Simulation summary

r2SCAN+rVV10 run on Sr2CoReO6 (010) surface (P2_1/c, No. 14), 5.5 Å thick (remark: not the ground state; doubtful: it includes the strain energy of another functional's geometry) finished: surface energy = 1.2 J/m²